{"compound": "SrEuCa12", "space_group": "R-3", "method": "DFT-r2SCAN", "volume [Å³ per atom]": 44.0}
{"compound": "In7P3AsSb3", "space_group": "Cm", "system": "Si-on-P substitution (site 2 of 3), 1 in every 9 substituted", "method": "DFT-HSE06", "computed gap between filled and empty levels [eV]": 0.000}
{"compound": "Mg4Ag2Cu", "space_group": "R-3m", "method": "DFT-HSE06", "density of states within about 0.4 eV of the Fermi level [states/eV per atom]": 0.286}
{"compound": "Ru5Pt7", "space_group": "Cm", "system": "Au-on-Pt substitution (site 1 of 7), 1 in every 21 substituted", "method": "DFT-PBEsol", "density of states within about 0.4 eV of the Fermi level [states/eV per atom]": 1.038}